Relaxed structures from a DFT study of Y at the Σ5 (001) twist grain boundary in bcc Mo

They can include metastable forms and reference structures, such as a clean host or a free molecule. Learned potentials proposed many of the starting structures, and made any amorphous part.

A periodic cell (Mo163Y), relaxed in r2SCAN with the first 32 atoms held:
164
Lattice="9.9636 0 0 0 9.9636 0 -1.9842 1.9842 26.1971" pbc="T T T"
Mo 8.542 0.077 0
Mo 5.398 1.915 0
Mo 3.56 5.059 0
Mo 0.416 6.897 0
Mo 2.547 2.244 0.391
Mo 6.412 4.729 0.389
Mo 7.529 7.226 0.391
Mo 1.431 9.711 0.389
Mo 3.637 0.346 1.726
Mo 0.344 1.646 1.73
Mo 8.619 5.328 1.726
Mo 5.326 6.629 1.73
Mo 7.367 2.426 1.924
Mo 4.48 3.487 1.946
Mo 1.596 4.55 1.923
Mo 2.384 7.408 1.924
Mo 9.462 8.469 1.946
Mo 6.578 9.532 1.923
Mo 4.986 2.981 24.251
Mo 1.066 5.079 24.274
Mo 3.925 5.868 24.273
Mo 0.004 7.963 24.251
Mo 6.049 10.062 24.274
Mo -1.057 10.85 24.273
Mo 1.845 2.138 24.471
Mo -1.837 3.827 24.467
Mo 6.827 7.12 24.471
Mo 3.145 8.81 24.467
Mo 6.228 4.914 25.808
Mo -1.239 6.03 25.807
Mo 1.246 9.896 25.808
Mo 3.743 11.012 25.807
Mo 8.491 0.506 3.405
Mo 5.46 1.507 3.399
Mo 2.485 2.466 3.389
Mo 9.468 3.498 3.398
Mo 6.483 4.533 3.386
Mo 3.51 5.488 3.407
Mo 0.477 6.488 3.406
Mo 7.471 7.445 3.394
Mo 4.486 8.478 3.391
Mo 1.499 9.515 3.382
Mo 3.488 0.51 4.922
Mo 0.494 1.524 4.938
Mo 8.475 5.488 4.943
Mo 5.483 6.504 4.931
Mo 7.471 2.51 4.969
Mo 4.489 3.512 4.991
Mo 1.501 4.505 4.98
Mo 2.491 7.492 4.981
Mo 9.467 8.485 4.99
Mo 6.482 9.484 4.986
Mo 8.482 0.521 6.538
Mo 5.482 1.519 6.518
Mo 2.495 2.529 6.524
Mo -0.492 3.524 6.529
Mo 6.477 4.515 6.522
Mo 3.495 5.512 6.535
Mo 0.505 6.508 6.537
Mo 7.481 7.495 6.541
Mo 4.491 8.493 6.498
Mo 1.499 9.495 6.505
Mo 3.489 10.513 8.04
Mo 0.501 1.522 8.076
Mo 7.486 2.521 8.086
Mo 4.492 3.532 8.132
Mo 1.495 4.53 8.135
Mo 8.482 5.519 8.094
Mo 5.495 6.504 8.075
Mo 2.502 7.509 8.128
Mo -0.496 8.49 8.14
Mo 6.478 9.5 8.136
Mo 5.503 1.558 9.626
Mo 6.484 4.519 9.648
Mo 4.553 8.542 9.556
Mo 1.456 9.556 9.597
Mo 2.485 2.605 9.653
Mo -0.477 3.505 9.668
Mo 3.504 5.486 9.687
Mo 0.508 6.509 9.666
Mo 7.504 7.545 9.709
Mo 8.449 10.445 9.702
Mo 3.402 10.645 11.031
Mo 0.477 1.537 11.137
Mo 5.504 6.469 11.138
Mo 7.549 2.566 11.159
Mo 8.385 5.409 11.159
Mo 4.662 3.346 11.353
Mo 1.39 4.668 11.36
Mo -0.324 8.343 11.356
Mo 6.145 9.627 11.44
Y 2.738 7.864 11.51
Mo 8.438 10.217 12.644
Mo 2.39 2.725 12.726
Mo 3.609 5.153 12.744
Mo 7.488 7.72 12.655
Mo -0.493 3.051 13.057
Mo 6.469 4.873 13.083
Mo 1.126 10.033 13.32
Mo 4.151 10.727 13.434
Mo 6.677 2.028 13.476
Mo -0.755 5.867 13.491
Mo 4.986 7.729 13.494
Mo 1.744 6.862 13.654
Mo 4.812 3.043 14.836
Mo -0.137 8.087 14.847
Mo 1.132 4.737 14.855
Mo 6.096 9.798 14.857
Mo 1.936 1.847 15.045
Mo 2.984 8.881 14.98
Mo -0.982 11.01 15.032
Mo 7.962 3.932 15.059
Mo 4.062 5.948 15.115
Mo 6.968 6.846 15.069
Mo 6.924 1.94 16.508
Mo -0.016 2.949 16.53
Mo 2.992 3.92 16.544
Mo 5.999 4.909 16.549
Mo -0.955 5.936 16.522
Mo 1.957 6.923 16.544
Mo 7.963 8.931 16.528
Mo 0.99 9.899 16.543
Mo 4.012 10.892 16.494
Mo 4.977 7.934 16.579
Mo 1.994 1.938 18.111
Mo 4.971 2.936 18.064
Mo 7.97 3.942 18.122
Mo 1.003 4.936 18.067
Mo 3.991 5.936 18.127
Mo 6.978 6.93 18.123
Mo -0.011 7.937 18.064
Mo 2.989 8.923 18.099
Mo 5.985 9.922 18.072
Mo -0.995 10.925 18.099
Mo 6.97 1.959 19.656
Mo -0.002 2.954 19.665
Mo 2.988 3.944 19.666
Mo 5.984 4.943 19.674
Mo -0.994 5.945 19.67
Mo 1.99 6.944 19.66
Mo 4.98 7.938 19.681
Mo 7.97 8.931 19.66
Mo 1 9.926 19.674
Mo 3.985 10.923 19.659
Mo 4.983 2.961 21.207
Mo 0.998 4.959 21.214
Mo 3.986 5.947 21.227
Mo 0 7.944 21.208
Mo 5.98 9.944 21.216
Mo -0.994 10.931 21.218
Mo 1.985 1.968 21.261
Mo 7.984 3.958 21.264
Mo 6.968 6.951 21.266
Mo 3.001 8.94 21.261
Mo 6.975 1.997 22.788
Mo 0.003 2.971 22.796
Mo 2.993 3.946 22.795
Mo 6.021 4.968 22.808
Mo -1.03 5.955 22.809
Mo 1.991 6.978 22.787
Mo 4.983 7.954 22.8
Mo 7.976 8.929 22.793
Mo 1.038 9.95 22.808
Mo 3.95 10.937 22.805

A periodic cell (Mo163Y), relaxed in r2SCAN with the first 32 atoms held:
164
Lattice="9.9636 0 0 0 9.9636 0 -1.9842 1.9842 26.1971" pbc="T T T"
Mo 8.542 0.077 0
Mo 5.398 1.915 0
Mo 3.56 5.059 0
Mo 0.416 6.897 0
Mo 2.547 2.244 0.391
Mo 6.412 4.729 0.389
Mo 7.529 7.226 0.391
Mo 1.431 9.711 0.389
Mo 3.637 0.346 1.726
Mo 0.344 1.646 1.73
Mo 8.619 5.328 1.726
Mo 5.326 6.629 1.73
Mo 7.367 2.426 1.924
Mo 4.48 3.487 1.946
Mo 1.596 4.55 1.923
Mo 2.384 7.408 1.924
Mo 9.462 8.469 1.946
Mo 6.578 9.532 1.923
Mo 4.986 2.981 24.251
Mo 1.066 5.079 24.274
Mo 3.925 5.868 24.273
Mo 0.004 7.963 24.251
Mo 6.049 10.062 24.274
Mo -1.057 10.85 24.273
Mo 1.845 2.138 24.471
Mo -1.837 3.827 24.467
Mo 6.827 7.12 24.471
Mo 3.145 8.81 24.467
Mo 6.228 4.914 25.808
Mo -1.239 6.03 25.807
Mo 1.246 9.896 25.808
Mo 3.743 11.012 25.807
Mo 8.488 0.495 3.412
Mo 5.456 1.497 3.406
Mo 2.482 2.454 3.394
Mo 9.464 3.486 3.403
Mo 6.481 4.522 3.388
Mo 3.506 5.476 3.409
Mo 0.474 6.48 3.408
Mo 7.464 7.436 3.39
Mo 4.48 8.467 3.4
Mo 1.497 9.505 3.39
Mo 3.486 0.49 4.939
Mo 0.493 1.504 4.948
Mo 8.469 5.468 4.945
Mo 5.476 6.487 4.934
Mo 7.468 2.489 4.979
Mo 4.48 3.487 4.996
Mo 1.496 4.483 4.989
Mo 2.485 7.474 4.985
Mo 9.466 8.468 4.996
Mo 6.482 9.463 4.99
Mo 8.473 0.499 6.543
Mo 5.475 1.494 6.537
Mo 2.486 2.486 6.535
Mo -0.492 3.484 6.528
Mo 6.478 4.486 6.525
Mo 3.486 5.468 6.544
Mo 0.493 6.476 6.548
Mo 7.473 7.479 6.536
Mo 4.478 8.469 6.53
Mo 1.486 9.471 6.523
Mo 0.495 1.495 8.133
Mo 7.472 2.492 8.097
Mo 4.47 3.478 8.143
Mo 1.491 4.497 8.147
Mo 8.468 5.47 8.099
Mo 5.476 6.477 8.075
Mo 2.487 7.484 8.106
Mo -0.497 8.453 8.149
Mo 6.488 9.473 8.141
Mo 3.483 10.461 8.089
Mo 5.479 1.494 9.645
Mo 6.449 4.498 9.649
Mo 1.497 9.431 9.646
Mo 2.531 2.537 9.674
Mo -0.503 3.522 9.651
Mo 3.48 5.45 9.694
Mo 0.497 6.477 9.676
Mo 7.477 7.5 9.69
Mo 4.51 8.453 9.656
Mo 8.424 10.413 9.678
Mo 5.48 6.476 11.126
Mo 7.52 2.572 11.169
Mo 8.362 5.446 11.158
Mo 2.595 7.503 11.156
Mo 3.438 10.38 11.169
Mo 4.676 3.335 11.343
Mo 6.283 9.617 11.346
Y 0.497 1.494 11.432
Mo 1.346 4.658 11.39
Mo -0.349 8.291 11.391
Mo 3.619 5.25 12.709
Mo 7.341 7.7 12.706
Mo 2.606 2.822 12.78
Mo 8.355 10.127 12.783
Mo -0.641 3.41 13.025
Mo 1.635 9.539 13.026
Mo 6.394 4.952 13.142
Mo 4.562 8.002 13.132
Mo 6.706 2.079 13.518
Mo -0.767 5.99 13.519
Mo 1.766 6.961 13.517
Mo 4.256 10.87 13.521
Mo 4.803 3.16 14.835
Mo 6.162 9.785 14.829
Mo 1.122 4.822 14.857
Mo -0.123 8.126 14.861
Mo 1.903 1.865 14.98
Mo -0.905 11.081 14.983
Mo 7.934 4.003 15.086
Mo 4.062 6.067 15.056
Mo 6.902 6.881 15.055
Mo 3.029 8.946 15.086
Mo 6.939 1.978 16.5
Mo -0.004 3.006 16.509
Mo 2.981 3.973 16.518
Mo -0.956 5.994 16.514
Mo 1.956 6.952 16.51
Mo 4.99 7.985 16.55
Mo 7.983 8.974 16.519
Mo 1.003 9.943 16.515
Mo 4.023 10.968 16.504
Mo 5.974 4.962 16.554
Mo 4.969 2.985 18.05
Mo 1.993 1.982 18.083
Mo 7.974 3.981 18.117
Mo 1.003 4.973 18.061
Mo 3.986 5.976 18.105
Mo 6.979 6.968 18.113
Mo -0.003 7.974 18.057
Mo 2.992 8.963 18.117
Mo 5.993 9.962 18.053
Mo -0.991 10.962 18.076
Mo 6.971 1.991 19.644
Mo 1.992 6.972 19.649
Mo 0 2.986 19.653
Mo 2.99 3.975 19.653
Mo 5.982 4.973 19.673
Mo -0.994 5.974 19.659
Mo 4.986 7.971 19.667
Mo 7.977 8.963 19.652
Mo 1.005 9.958 19.658
Mo 3.989 10.956 19.653
Mo 1.986 1.99 21.25
Mo 4.985 2.985 21.2
Mo 0.998 4.981 21.208
Mo 3.985 5.969 21.219
Mo 0.005 7.969 21.201
Mo 5.981 9.965 21.208
Mo -0.994 10.951 21.21
Mo 7.986 3.976 21.26
Mo 6.969 6.971 21.259
Mo 3.003 8.961 21.261
Mo 6.976 2.008 22.782
Mo 0.004 2.983 22.79
Mo 2.995 3.956 22.788
Mo 6.019 4.98 22.806
Mo -1.031 5.968 22.802
Mo 1.993 6.989 22.784
Mo 4.986 7.966 22.796
Mo 7.978 8.941 22.787
Mo 1.037 9.964 22.802
Mo 3.951 10.949 22.8

A slab (Mo163Y), relaxed in r2SCAN with the first 32 atoms held:
164
Lattice="9.9636 0 0 0 9.9636 0 0 0 38.3" pbc="T T F"
Mo 6.091 0.108 15.738
Mo 8.925 0.887 15.743
Mo 5.013 2.987 15.703
Mo 1.109 5.09 15.738
Mo 3.943 5.869 15.743
Mo 0.031 7.969 15.703
Mo 1.841 2.189 15.95
Mo 8.189 3.787 15.952
Mo 6.823 7.171 15.95
Mo 3.207 8.769 15.952
Mo 3.747 1.057 17.239
Mo 6.282 4.921 17.241
Mo 8.729 6.039 17.239
Mo 1.3 9.903 17.241
Mo 6.525 2.136 17.725
Mo 3.495 3.86 17.706
Mo 1.543 7.118 17.725
Mo 8.477 8.842 17.706
Mo 9.441 1.721 18.032
Mo 0.591 4.265 18.031
Mo 4.458 6.703 18.032
Mo 5.572 9.247 18.031
Mo 1.653 2.368 19.405
Mo 8.374 3.621 19.4
Mo 6.635 7.35 19.405
Mo 3.392 8.603 19.4
Mo 7.506 0.505 19.589
Mo 4.61 1.551 19.585
Mo 5.417 4.436 19.588
Mo 2.524 5.487 19.589
Mo 9.592 6.533 19.585
Mo 0.435 9.418 19.588
Y 8.951 0.914 5.809
Mo 5.12 3.146 6.524
Mo 1.131 5.21 6.507
Mo 3.911 5.771 6.509
Mo 7.127 7.245 6.482
Mo 9.859 7.732 6.51
Mo 3.122 9.133 6.529
Mo 5.903 9.692 6.504
Mo 1.956 1.916 6.567
Mo 7.987 3.91 6.575
Mo 4.021 1.01 7.93
Mo 6.995 2.016 7.937
Mo 0.04 2.987 7.918
Mo 3.029 3.961 7.944
Mo 6.012 4.994 7.933
Mo 2.04 6.981 7.95
Mo 1.048 9.963 7.936
Mo 8.988 5.948 7.961
Mo 4.985 7.943 7.952
Mo 8.001 8.967 7.995
Mo 6.006 0.009 9.538
Mo 9.007 0.996 9.479
Mo 5.037 2.988 9.54
Mo 1.023 4.967 9.529
Mo 4.015 5.967 9.548
Mo 7.007 6.988 9.546
Mo 0.038 7.969 9.539
Mo 2.026 1.992 9.566
Mo 8.003 3.979 9.569
Mo 3.01 8.982 9.553
Mo 1.026 0.005 11.109
Mo 4.013 0.998 11.108
Mo 7.012 1.99 11.103
Mo 0.027 2.979 11.098
Mo 3.017 3.982 11.1
Mo 6.017 4.974 11.112
Mo 8.999 5.974 11.116
Mo 2.028 6.989 11.103
Mo 5.019 7.969 11.105
Mo 8.007 8.964 11.116
Mo 6.007 0.006 12.674
Mo 9.001 0.988 12.664
Mo 2.018 1.992 12.724
Mo 5.021 2.992 12.664
Mo 8.015 3.982 12.726
Mo 1.03 4.987 12.666
Mo 4.02 5.968 12.678
Mo 6.998 6.982 12.718
Mo 0.03 7.967 12.665
Mo 3.029 8.963 12.717
Mo 7.006 2.012 14.232
Mo 0.034 2.99 14.223
Mo 3.024 3.965 14.233
Mo 2.023 6.994 14.232
Mo 5.014 7.97 14.227
Mo 8.006 8.946 14.235
Mo 1.07 0.009 14.26
Mo 3.977 0.985 14.26
Mo 6.051 4.987 14.262
Mo 8.959 5.969 14.263
Mo 2.522 0.504 21.051
Mo 9.5 1.537 21.055
Mo 6.526 2.494 21.067
Mo 3.499 3.496 21.064
Mo 0.528 4.454 21.054
Mo 7.504 5.486 21.051
Mo 4.519 6.518 21.055
Mo 1.544 7.475 21.066
Mo 8.481 8.478 21.064
Mo 5.51 9.437 21.055
Mo 1.528 2.488 22.621
Mo 8.499 3.503 22.622
Mo 6.51 7.469 22.621
Mo 3.517 8.484 22.622
Mo 7.503 0.504 22.658
Mo 4.517 1.502 22.658
Mo 5.508 4.49 22.658
Mo 2.521 5.486 22.658
Mo 9.499 6.483 22.658
Mo 0.527 9.472 22.658
Mo 2.521 0.502 24.197
Mo 9.496 1.506 24.197
Mo 6.511 2.497 24.196
Mo 3.517 3.491 24.203
Mo 0.531 4.489 24.196
Mo 7.502 5.484 24.197
Mo 4.514 6.488 24.197
Mo 1.529 7.479 24.196
Mo 8.499 8.473 24.203
Mo 5.512 9.471 24.197
Mo 7.501 0.507 25.804
Mo 4.521 1.502 25.803
Mo 1.527 2.497 25.782
Mo 8.497 3.492 25.796
Mo 5.511 4.488 25.803
Mo 2.519 5.489 25.804
Mo 9.503 6.484 25.803
Mo 6.509 7.478 25.782
Mo 3.515 8.473 25.796
Mo 0.529 9.47 25.802
Mo 2.521 0.494 27.344
Mo 9.486 1.501 27.342
Mo 6.508 2.497 27.317
Mo 3.529 3.492 27.345
Mo 0.529 4.5 27.341
Mo 7.503 5.476 27.344
Mo 4.505 6.483 27.342
Mo 1.526 7.479 27.317
Mo 8.51 8.474 27.345
Mo 5.511 9.482 27.341
Mo 1.525 2.496 28.899
Mo 6.507 7.477 28.9
Mo 7.483 0.513 28.982
Mo 4.524 1.521 28.984
Mo 8.492 3.474 28.983
Mo 5.531 4.481 28.982
Mo 2.502 5.495 28.982
Mo 9.506 6.503 28.984
Mo 3.51 8.456 28.983
Mo 0.549 9.463 28.982
Mo 6.509 2.499 30.324
Mo 1.527 7.48 30.324
Mo 2.535 0.634 30.422
Mo 9.625 1.487 30.421
Mo 3.387 3.508 30.424
Mo 0.514 4.361 30.42
Mo 7.516 5.616 30.422
Mo 4.643 6.469 30.421
Mo 8.369 8.49 30.424
Mo 5.496 9.343 30.42
Mo 1.525 2.499 31.806
Mo 6.507 7.481 31.806

A slab (Mo163Y), relaxed in r2SCAN with the first 32 atoms held:
164
Lattice="9.9636 0 0 0 9.9636 0 0 0 38.3" pbc="T T F"
Mo 6.091 0.108 15.738
Mo 8.925 0.887 15.743
Mo 5.013 2.987 15.703
Mo 1.109 5.09 15.738
Mo 3.943 5.869 15.743
Mo 0.031 7.969 15.703
Mo 1.841 2.189 15.95
Mo 8.189 3.787 15.952
Mo 6.823 7.171 15.95
Mo 3.207 8.769 15.952
Mo 3.747 1.057 17.239
Mo 6.282 4.921 17.241
Mo 8.729 6.039 17.239
Mo 1.3 9.903 17.241
Mo 6.525 2.136 17.725
Mo 3.495 3.86 17.706
Mo 1.543 7.118 17.725
Mo 8.477 8.842 17.706
Mo 9.441 1.721 18.032
Mo 0.591 4.265 18.031
Mo 4.458 6.703 18.032
Mo 5.572 9.247 18.031
Mo 1.653 2.368 19.405
Mo 8.374 3.621 19.4
Mo 6.635 7.35 19.405
Mo 3.392 8.603 19.4
Mo 7.506 0.505 19.589
Mo 4.61 1.551 19.585
Mo 5.417 4.436 19.588
Mo 2.524 5.487 19.589
Mo 9.592 6.533 19.585
Mo 0.435 9.418 19.588
Y 2.033 1.992 5.844
Mo 5.845 0.194 6.509
Mo 8.9 0.81 6.546
Mo 5.145 3.182 6.536
Mo 8.131 3.787 6.516
Mo 0.856 5.102 6.544
Mo 3.836 5.784 6.506
Mo 7.005 6.976 6.536
Mo 0.231 8.125 6.512
Mo 3.187 8.843 6.55
Mo 7.008 1.987 7.937
Mo 0.022 3.003 7.943
Mo 6.043 5.023 7.925
Mo 8.964 6.003 7.92
Mo 2.029 6.97 7.938
Mo 5.053 7.94 7.915
Mo 7.977 8.925 7.917
Mo 4.026 0.976 7.956
Mo 3.033 3.985 7.959
Mo 1.018 9.956 7.955
Mo 5.99 0.008 9.533
Mo 8.99 0.984 9.549
Mo 2.023 1.991 9.516
Mo 5.027 2.991 9.544
Mo 8.025 3.971 9.545
Mo 1.02 4.993 9.549
Mo 4.01 5.951 9.534
Mo 0.045 7.987 9.53
Mo 7.007 6.973 9.589
Mo 3.029 8.952 9.562
Mo 1.047 0.005 11.113
Mo 4.006 1.004 11.113
Mo 7.006 1.992 11.103
Mo 0.041 2.975 11.099
Mo 3.011 3.97 11.103
Mo 6.008 4.983 11.106
Mo 8.991 5.969 11.105
Mo 2.024 6.974 11.104
Mo 5.021 7.976 11.094
Mo 8.014 8.957 11.093
Mo 6.008 0.005 12.666
Mo 9.002 0.987 12.673
Mo 2.017 1.995 12.719
Mo 5.016 2.986 12.664
Mo 8.016 3.98 12.714
Mo 1.028 4.99 12.673
Mo 4.022 5.962 12.667
Mo 6.997 6.976 12.737
Mo 0.031 7.972 12.658
Mo 3.032 8.96 12.72
Mo 7.005 2.012 14.231
Mo 0.032 2.989 14.222
Mo 3.024 3.967 14.23
Mo 2.024 6.994 14.232
Mo 5.016 7.97 14.224
Mo 8.008 8.947 14.231
Mo 1.071 0.005 14.26
Mo 3.977 0.987 14.259
Mo 6.052 4.989 14.262
Mo 8.959 5.968 14.262
Mo 2.523 0.504 21.051
Mo 9.501 1.537 21.055
Mo 6.526 2.494 21.066
Mo 3.499 3.496 21.064
Mo 0.528 4.455 21.054
Mo 7.504 5.486 21.051
Mo 4.519 6.519 21.054
Mo 1.544 7.476 21.066
Mo 8.481 8.478 21.064
Mo 5.51 9.437 21.054
Mo 1.528 2.488 22.621
Mo 8.499 3.503 22.622
Mo 6.51 7.47 22.621
Mo 3.517 8.485 22.622
Mo 7.503 0.505 22.658
Mo 4.517 1.502 22.658
Mo 5.509 4.49 22.658
Mo 2.522 5.487 22.658
Mo 9.499 6.484 22.658
Mo 0.527 9.472 22.658
Mo 2.521 0.503 24.197
Mo 9.496 1.507 24.197
Mo 6.511 2.498 24.196
Mo 3.518 3.491 24.203
Mo 0.531 4.49 24.196
Mo 7.503 5.485 24.197
Mo 4.515 6.488 24.197
Mo 1.53 7.48 24.196
Mo 8.499 8.473 24.203
Mo 5.513 9.472 24.196
Mo 7.502 0.508 25.804
Mo 4.522 1.503 25.803
Mo 1.528 2.497 25.782
Mo 8.497 3.493 25.795
Mo 5.511 4.489 25.802
Mo 2.52 5.49 25.804
Mo 9.504 6.485 25.803
Mo 6.51 7.479 25.782
Mo 3.515 8.474 25.795
Mo 0.53 9.471 25.802
Mo 2.521 0.495 27.344
Mo 9.487 1.503 27.342
Mo 6.509 2.498 27.317
Mo 3.529 3.493 27.345
Mo 0.53 4.501 27.341
Mo 7.503 5.477 27.344
Mo 4.505 6.484 27.342
Mo 1.527 7.48 27.317
Mo 8.511 8.475 27.345
Mo 5.512 9.483 27.341
Mo 1.526 2.497 28.899
Mo 6.508 7.479 28.899
Mo 7.484 0.515 28.982
Mo 4.525 1.523 28.984
Mo 8.492 3.476 28.982
Mo 5.531 4.482 28.982
Mo 2.502 5.497 28.982
Mo 9.507 6.504 28.984
Mo 3.51 8.458 28.983
Mo 0.549 9.464 28.982
Mo 6.509 2.5 30.324
Mo 1.528 7.482 30.324
Mo 2.535 0.636 30.422
Mo 9.626 1.488 30.421
Mo 3.388 3.509 30.424
Mo 0.515 4.362 30.42
Mo 7.517 5.618 30.422
Mo 4.644 6.47 30.421
Mo 8.37 8.491 30.423
Mo 5.497 9.344 30.42
Mo 1.526 2.501 31.805
Mo 6.508 7.482 31.805

A slab (Mo163Y), relaxed in r2SCAN with the first 32 atoms held:
164
Lattice="9.9636 0 0 0 9.9636 0 0 0 38.3" pbc="T T F"
Mo 6.091 0.108 15.738
Mo 8.925 0.887 15.743
Mo 5.013 2.987 15.703
Mo 1.109 5.09 15.738
Mo 3.943 5.869 15.743
Mo 0.031 7.969 15.703
Mo 1.841 2.189 15.95
Mo 8.189 3.787 15.952
Mo 6.823 7.171 15.95
Mo 3.207 8.769 15.952
Mo 3.747 1.057 17.239
Mo 6.282 4.921 17.241
Mo 8.729 6.039 17.239
Mo 1.3 9.903 17.241
Mo 6.525 2.136 17.725
Mo 3.495 3.86 17.706
Mo 1.543 7.118 17.725
Mo 8.477 8.842 17.706
Mo 9.441 1.721 18.032
Mo 0.591 4.265 18.031
Mo 4.458 6.703 18.032
Mo 5.572 9.247 18.031
Mo 1.653 2.368 19.405
Mo 8.374 3.621 19.4
Mo 6.635 7.35 19.405
Mo 3.392 8.603 19.4
Mo 7.506 0.505 19.589
Mo 4.61 1.551 19.585
Mo 5.417 4.436 19.588
Mo 2.524 5.487 19.589
Mo 9.592 6.533 19.585
Mo 0.435 9.418 19.588
Y 3.072 9.049 5.811
Mo 6.108 0.273 6.505
Mo 8.909 0.826 6.525
Mo 2.156 2.228 6.511
Mo 4.887 2.716 6.478
Mo 8.12 4.184 6.512
Mo 0.912 4.761 6.506
Mo 6.909 6.817 6.526
Mo 4.061 6.054 6.57
Mo 0.102 8.043 6.566
Mo 1.008 0.004 7.934
Mo 0.019 2.981 7.948
Mo 6.01 4.974 7.935
Mo 8.995 5.997 7.95
Mo 2.021 6.975 7.918
Mo 5.029 7.947 7.934
Mo 8.002 8.949 7.926
Mo 4.02 0.993 7.998
Mo 7.036 2.021 7.951
Mo 3.035 4.011 7.956
Mo 9.015 0.976 9.539
Mo 5.013 2.976 9.53
Mo 1.036 5.002 9.527
Mo 0.036 7.971 9.55
Mo 3.018 8.962 9.489
Mo 6.016 9.961 9.536
Mo 2.019 1.996 9.553
Mo 8.008 3.991 9.56
Mo 4.023 5.98 9.557
Mo 6.989 6.976 9.556
Mo 4.012 0.994 11.127
Mo 7.003 1.998 11.104
Mo 0.03 2.976 11.104
Mo 3.024 3.984 11.104
Mo 6.014 4.988 11.112
Mo 9.004 5.979 11.113
Mo 2.032 6.985 11.099
Mo 5.01 7.975 11.101
Mo 8.006 8.962 11.095
Mo 1.04 9.956 11.108
Mo 6.011 0.01 12.672
Mo 9.005 0.987 12.67
Mo 2.018 1.998 12.721
Mo 5.016 2.984 12.661
Mo 8.016 3.981 12.726
Mo 1.027 4.994 12.666
Mo 4.022 5.968 12.679
Mo 6.994 6.976 12.719
Mo 0.032 7.974 12.669
Mo 3.032 8.961 12.71
Mo 7.004 2.012 14.233
Mo 0.032 2.989 14.226
Mo 3.025 3.964 14.232
Mo 2.024 6.993 14.23
Mo 5.015 7.971 14.223
Mo 8.007 8.947 14.231
Mo 1.071 0.007 14.261
Mo 3.977 0.987 14.265
Mo 6.053 4.993 14.262
Mo 8.961 5.966 14.263
Mo 2.522 0.504 21.051
Mo 9.501 1.537 21.054
Mo 6.526 2.493 21.066
Mo 3.499 3.496 21.064
Mo 0.528 4.455 21.055
Mo 7.504 5.486 21.051
Mo 4.519 6.518 21.055
Mo 1.544 7.476 21.066
Mo 8.481 8.478 21.064
Mo 5.51 9.437 21.055
Mo 1.528 2.488 22.621
Mo 8.499 3.503 22.622
Mo 6.51 7.47 22.621
Mo 3.518 8.484 22.622
Mo 7.503 0.505 22.658
Mo 4.517 1.502 22.658
Mo 5.509 4.49 22.658
Mo 2.521 5.487 22.658
Mo 9.499 6.484 22.658
Mo 0.527 9.472 22.658
Mo 2.521 0.503 24.197
Mo 9.496 1.506 24.197
Mo 6.511 2.498 24.196
Mo 3.518 3.491 24.203
Mo 0.531 4.49 24.196
Mo 7.503 5.484 24.197
Mo 4.514 6.488 24.197
Mo 1.529 7.48 24.196
Mo 8.499 8.473 24.203
Mo 5.513 9.471 24.196
Mo 7.502 0.508 25.804
Mo 4.522 1.503 25.803
Mo 1.528 2.497 25.782
Mo 8.497 3.492 25.795
Mo 5.511 4.489 25.802
Mo 2.52 5.49 25.804
Mo 9.504 6.485 25.803
Mo 6.51 7.479 25.782
Mo 3.515 8.474 25.796
Mo 0.529 9.47 25.803
Mo 2.521 0.495 27.344
Mo 9.487 1.502 27.342
Mo 6.509 2.498 27.317
Mo 3.529 3.493 27.345
Mo 0.53 4.501 27.341
Mo 7.503 5.477 27.344
Mo 4.505 6.484 27.342
Mo 1.527 7.48 27.317
Mo 8.511 8.475 27.345
Mo 5.512 9.483 27.341
Mo 1.526 2.497 28.899
Mo 6.508 7.478 28.9
Mo 7.484 0.514 28.982
Mo 4.525 1.522 28.984
Mo 8.492 3.476 28.983
Mo 5.531 4.481 28.982
Mo 2.502 5.496 28.982
Mo 9.507 6.504 28.984
Mo 3.51 8.457 28.983
Mo 0.549 9.463 28.982
Mo 6.509 2.5 30.324
Mo 1.528 7.481 30.324
Mo 2.536 0.636 30.422
Mo 9.625 1.488 30.421
Mo 3.388 3.509 30.424
Mo 0.515 4.362 30.42
Mo 7.518 5.617 30.422
Mo 4.644 6.47 30.421
Mo 8.37 8.491 30.424
Mo 5.497 9.344 30.42
Mo 1.525 2.5 31.806
Mo 6.507 7.482 31.805
